First-principles data

## gaseous Ge(NMe2)3⁺, singlet, cation of: tris(dimethylamido)germanium
ωB97X-D3(BJ) results
distance from central Ge to ligand N: 1.753 Å
N-Ge-N bond angle: 120 deg

## first transition state in the aqueous cleavage of the Ge-N bond of Ge(OH)3-NH2 (a cluster model of the oxidised surface of a nitride of Ge) by HCl, 3 further explicit waters, etchant at 1 mol/L, its parts already together, associative path; at this point: Ge-Cl forms
B3LYP-D4/C-PCM results
Ge(central)–N(leaving) bond length: 1.968 Å
unsigned wavenumber of the imaginary mode: 89 1/cm
Ge-Cl distance (forming bond): 2.939 Å
angle between the forming bond and the leaving-group bond: 172 deg

## first transition state in the aqueous cleavage of the Ge-N bond of Ge(OH)3-NHGeH3 (a cluster model of germanium oxynitride) by HF with H3O⁺, 3 further explicit waters, etchant at 1 mol/L, its parts already together, associative path; at this point: Ge-F forms and H transfer
B3LYP-D4/C-PCM results
Ge(central)–N(leaving) bond length: 1.950 Å
unsigned wavenumber of the imaginary mode: 130 1/cm
Ge-F distance (forming bond): 2.423 Å
angle between the forming bond and the leaving-group bond: 172 deg

## second transition state in the aqueous cleavage of the Ge-N bond of Ge(OH)3-NHGe(OH)3 (a cluster model of the oxidised surface of a nitride of Ge) by OH⁻, 3 further explicit waters, etchant at 1 mol/L, associative path; at this point: H transfer
B3LYP-D4/C-PCM results
Ge(central)–N(leaving) bond length: 2.021 Å
unsigned wavenumber of the imaginary mode: 1009 1/cm

## gaseous Ge(NH2)4, name: tetraaminogermane
ωB97X-D3(BJ) results
distance from central Ge to ligand N: 1.830 Å
smallest angle between two Ge–N bonds at the same Ge atom: 103 deg
largest ∠N–Ge–N: 123 deg

## first intermediate in the aqueous cleavage of the Ge-N bond of Ge(OH)3-NH2 (a cluster model of the oxidised surface of a nitride of Ge) by F⁻, 3 further explicit waters, etchant at 1 mol/L, associative path; at this point: adduct
B3LYP-D4/C-PCM results
Ge(central)–N(leaving) bond length: 1.856 Å
germanium–fluorine distance in the new bond: 1.956 Å
angle between the newly bound group and the leaving group at the reaction center: 88 deg

## intermediate in the aqueous cleavage of the Ge-N bond of Ge(OH)3-NH2 (a cluster model of the oxidised surface of a nitride of Ge) by HF, 3 further explicit waters, etchant at 1 mol/L, associative path; at this point: adduct
B3LYP-D4/C-PCM results
Ge(central)–N(leaving) bond length: 2.014 Å
germanium–fluorine distance in the new bond: 1.861 Å
angle between the newly bound group and the leaving group at the reaction center: 180 deg

## fourth intermediate in the aqueous cleavage of the Ge-N bond of Ge(OH)3-NH2 (a cluster model of the oxidised surface of a nitride of Ge) by H2O2 (keeping its O-O bond), 3 further explicit waters, etchant at 1 mol/L, associative path; at this point: adduct
B3LYP-D4/C-PCM results
Ge(central)–N(leaving) bond length: 2.048 Å

## first intermediate in the aqueous cleavage of the Ge-N bond of Ge(OH)3-NHGe(OH)3 (a cluster model of the oxidised surface of a nitride of Ge) by HF, 3 further explicit waters, etchant at 1 mol/L, associative path; at this point: adduct
B3LYP-D4/C-PCM results
Ge(central)–N(leaving) bond length: 1.841 Å
germanium–fluorine distance in the new bond: 1.916 Å
angle between the newly bound group and the leaving group at the reaction center: 87 deg

## first transition state in the aqueous cleavage of the Ge-N bond of Ge(OH)3-NHGeH3 (a cluster model of germanium oxynitride) by HF, 3 further explicit waters, etchant at 1 mol/L, associative path; at this point: Ge-F forms
B3LYP-D4/C-PCM results
Ge(central)–N(leaving) bond length: 1.918 Å
unsigned wavenumber of the imaginary mode: 82 1/cm
Ge-F distance (forming bond): 2.562 Å
angle between the forming bond and the leaving-group bond: 74 deg

## gaseous Ge(NH2)3⁻, singlet, anion of: triamidogermanium
ωB97X-D3(BJ) results
distance from central Ge to ligand N: 1.947 Å
N-Ge-N bond angle: 95 deg